Calculated properties

Within LDA, SnZnO2 (Pmma) (remark: doubtful: it includes the strain energy of another functional's geometry) is found to have a heat of formation of -1.22 eV/atom.
PbCaTiSnO6 (F-43m) was studied in PBE, where its heat of formation equals -2.22 eV/atom.
Within AM05, Ga2AlPAs2 (P3m1) (remark: doubtful: it includes the strain energy of another functional's geometry) is found to have a heat of formation of -0.38 eV/atom.
Within r²SCAN, Hg<sub>5</sub>Sn (R32) (remark: doubtful: it relaxed to a cell whose proportions differ from the given one's by over 8%) is found to have a heat of formation of 0.09 eV/atom.
Ta2Mo2Ge3Si5 (Amm2) was studied in RPBE (remark: doubtful: it includes the strain energy of another functional's geometry), where its heat of formation equals -0.26 eV/atom.
MnNiAs (Pmm2) was studied in MACE-MPA-0 (machine-learned potential), where its heat of formation equals -0.20 eV/atom.
La<sub>2</sub>CoO<sub>4</sub> (I4/mmm) was studied in PBE (remark: doubtful: it includes the strain energy of another functional's geometry), where its heat of formation equals -2.63 eV/atom.
Sr<sub>2</sub>SnTiO<sub>6</sub> (I4/m) was studied in r²SCAN, where its heat of formation equals -3.00 eV/atom.
Ca4GaSb (R-3m) was studied in LDA, where its heat of formation equals -0.62 eV/atom.
TaVCN (R3m) was studied in PBEsol, where its heat of formation equals -0.90 eV/atom.
RuTaO4 (P21/c) was studied in PBE (remark: doubtful: it includes the strain energy of another functional's geometry), where its heat of formation equals -1.85 eV/atom.
Cd<sub>4</sub>Rh<sub>2</sub>HgSi (R3m) was studied in optB88-vdW, where its heat of formation equals -0.05 eV/atom.
Within PET-MAD-S 1.6 (machine-learned potential), CuPt-ordered GaAs<sub>0.5</sub>Sb<sub>0.5</sub> (R3m) is found to have a heat of formation of -0.31 eV/atom.
Within SevenNet-l3i5 (machine-learned potential), Ba<sub>2</sub>ScNbO<sub>6</sub> (P4/mmm) is found to have a heat of formation of -3.02 eV/atom.
Within PBE, NbTi<sub>3</sub>O<sub>8</sub> (C222) is found to have a heat of formation of -2.94 eV/atom.
Within PBE, MgZrAgTl (F-43m) is found to have a heat of formation of -0.04 eV/atom.
Within r²SCAN, a 2D sheet of WSSe (remark: doubtful: it includes the strain energy of another functional's geometry) is found to have a heat of formation of -0.73 eV/atom.
Within PBE, CsKAgInCl<sub>6</sub> (P4<sub>2</sub>/mmc) (remark: doubtful: it includes the strain energy of another functional's geometry) is found to have a heat of formation of -1.35 eV/atom.
Sr<sub>3</sub>Ni<sub>2</sub>O<sub>6</sub> (R-3c) was studied in PBE+U, where its heat of formation equals -2.20 eV/atom.
LuNiTl<sub>4</sub> (Cmcm) was studied in PBE, where its heat of formation equals 0.02 eV/atom.
Within PET-OMat-S (machine-learned potential), VTaNb<sub>2</sub>N<sub>4</sub> (P-6m2) (P-6m2-ordered, unlike-pair fraction 9%) is found to have a heat of formation of -1.14 eV/atom.
Within r²SCAN, VTiC2 (P4/mmm) is found to have a heat of formation of -0.79 eV/atom.
Within PBEsol, Sr2FeH6 (Fm-3m) is found to have a heat of formation of -0.58 eV/atom.
Rb2AgTaS4 (Fddd) was studied in PBEsol (remark: doubtful: it includes the strain energy of another functional's geometry), where its heat of formation equals -1.04 eV/atom.